a-InGaZnO4 (cooling rate 3 K/ps), Ga atom (bonded to 4 O; 3.76 Å from the defect) at an O vacancy (charge 0; the missing O was bonded to 1 In, 1 Ga and 2 Zn; nearest metals Ga at 1.7 Å, Zn at 1.7 Å, In at 2.6 Å, Zn at 2.8 Å and Ga at 3.7 Å) | LAK on r2SCAN geometries (remark: such values missed their lab check; a learned potential made the glass) | quadrupole coupling C_Q of ⁷¹Ga 28.2 MHz